Within DFT-PBEsol, the (11-20) surface of Sn2SeTe in R-3m (4.3 Å film) is found to have a mean nearest-neighbour (NN) spacing of 2.792 Å, a film thickness t from the outermost nuclear positions of 2.132 Å and a minimum atomic pair distance r_min of 2.740 Å. Within DFT-PBE, the (010) TiGeSi surface in Fdd2, #43 (8.5 Å thick) (remark: doubtful: it includes the strain energy of another functional's geometry) is found to have an E_surf of 1.69 J m⁻².